HSE06 gives LiBaUSe3 (space group P21/m) a calculated E_g^dir of 0.19 eV. HSE06 predicts that Ba₂B₂O₅ (space group #14) has a calculated E_g^dir of 5.79 eV and a calculated E_g (with SOC) of 5.70 eV. HSE06 predicts that RbHBrCl (space group Cm) has a calculated E_g^dir of 5.89 eV, a calculated E_g (with SOC) of 5.75 eV and a calculated SOC-corrected minimum direct gap of 5.77 eV. HSE06 predicts that YTaIr₂Sb₂ (space group #31) has a calculated E_g^dir of 1.74 eV, a calculated E_g (with SOC) of 1.25 eV and a calculated SOC-corrected minimum direct gap of 1.58 eV. HSE06 gives Cu₂Br₃F (space group #12) a calculated E_g^dir of 1.77 eV. HSE06 predicts that Fr2NaHoBr6 (space group Fm-3m) (remark: 4f levels left out) has a calculated E_g^dir of 5.58 eV, a calculated E_g (with SOC) of 5.42 eV and a calculated SOC-corrected minimum direct gap of 5.42 eV. HSE06 predicts that Rb₂Na₃InO₄ (space group #58) has a calculated E_g^dir of 3.49 eV and a calculated E_g (with SOC) of 3.49 eV. HSE06 predicts that InGeSbO₆ (space group #102) has a calculated E_g^dir of 2.64 eV, a calculated E_g (with SOC) of 2.64 eV and a calculated SOC-corrected minimum direct gap of 2.64 eV. HSE06 gives Ti₄Ge(PO₄)₆ (space group #146) a calculated E_g^dir of 4.34 eV and a calculated E_g (with SOC) of 4.28 eV. HSE06 gives CuP₄N₇ (space group #31) a calculated E_g^dir of 4.47 eV and a calculated E_g (with SOC) of 4.45 eV. HSE06 gives CaZnP₂O₇ (space group #14) a calculated E_g^dir of 6.67 eV and a calculated E_g (with SOC) of 6.67 eV. HSE06 predicts that Pu₂Br₃F (space group #12) has a calculated E_g^dir of 0.29 eV. HSE06 gives C₂H₁₂Fe₂N₂O₁₀P₂ (space group #14) a calculated E_g^dir of 3.82 eV. HSE06 predicts that GaTi₅Se₈ (space group #1) has a calculated E_g^dir of 0.48 eV. HSE06 gives Ra₂LaWO₆ (space group #166) a calculated E_g^dir of 1.21 eV. HSE06 gives C7H5FN2S (space group P21/c) a calculated E_g^dir of 4.28 eV and a calculated E_g (with SOC) of 4.25 eV.